Formula & Space group & Theory & Result \\
\hline
LaKSeTe & R3m & r2SCAN meta-GGA & c13 18.06 GPa; c33 42.83 GPa; c44 18.84 GPa; VRH Poisson's ratio 0.245; longitudinal acoustic velocity (polycrystalline average) 3.506 km s⁻¹; polycrystalline shear wave velocity 2.036 km s⁻¹ \\
PtSSe & P63mc & r2SCAN+rVV10 & c13 22.87 GPa; c33 34.28 GPa; c44 15.12 GPa; VRH Poisson's ratio 0.257 \\
RhTeBr & P3m1 & rev-vdW-DF2 & c13 19.21 GPa; c33 26.92 GPa; c44 10.50 GPa; VRH Poisson's ratio 0.289 \\
EuRuAs & P4/nmm & r2SCAN+D3(BJ) & c13 45.95 GPa; c33 86.20 GPa; c44 43.68 GPa; maximum site-projected spin moment 7.019 Bohr magnetons; VRH Poisson's ratio 0.226; longitudinal acoustic velocity (polycrystalline average) 4.078 km s⁻¹ \\
TeAsI & P3m1 & PBEsol+D3(BJ) & c13 22.58 GPa; c33 54.87 GPa; c44 25.38 GPa; VRH Poisson's ratio 0.242 \\
MgZn₅S₄Te₂ & R3 & DFT (PBEsol) & c13 38.20 GPa; c33 116.5 GPa; c44 21.29 GPa; VRH Poisson's ratio 0.318; longitudinal acoustic velocity (polycrystalline average) 4.662 km s⁻¹; polycrystalline shear wave velocity 2.410 km s⁻¹ \\
VCrPt6 & P4/mmm & DFT (PBEsol) & c13 207.9 GPa; c33 391.8 GPa; c44 147.5 GPa; maximum site-projected spin moment 2.994 Bohr magnetons; VRH Poisson's ratio 0.304; longitudinal acoustic velocity (polycrystalline average) 4.854 km s⁻¹ \\
HfTiNbPb & P4mm & HSE12 & c13 89.77 GPa; c33 194.1 GPa; c44 72.17 GPa; VRH Poisson's ratio 0.301; longitudinal acoustic velocity (polycrystalline average) 4.356 km s⁻¹; polycrystalline shear wave velocity 2.324 km s⁻¹ \\
GaIn₃AlN₅ & R3m & r2SCAN meta-GGA & c13 90.29 GPa; c33 330.8 GPa; c44 54.89 GPa; VRH Poisson's ratio 0.311; calculated Vickers hardness (empirical relation) 10.31 GPa; longitudinal acoustic velocity (polycrystalline average) 6.336 km s⁻¹ \\
YFe & P6₃/mmc & HSE06 hybrid DFT & c13 45.30 GPa; c33 244.4 GPa; c44 33.90 GPa; VRH Poisson's ratio 0.288; longitudinal acoustic velocity (polycrystalline average) 5.143 km s⁻¹; polycrystalline shear wave velocity 2.806 km s⁻¹ \\
Mg₂Cd₃S₃Te₂ & R3m & r2SCAN meta-GGA & c13 32.93 GPa; c33 82.96 GPa; c44 13.27 GPa; VRH Poisson's ratio 0.351; longitudinal acoustic velocity (polycrystalline average) 4.026 km s⁻¹; polycrystalline shear wave velocity 1.930 km s⁻¹ \\
MnPtNi2 & P4/mmm & DFT-LDA & c13 189.8 GPa; c33 333.0 GPa; c44 152.0 GPa; maximum site-projected spin moment 3.079 Bohr magnetons; magneto-crystalline anisotropy energy per atom (positive values indicate an easy axis) 0.588 meV/atom; volumetric magnetocrystalline anisotropy K_mc (positive for easy axis, negative for easy plane) 8.064 MJ/m³ \\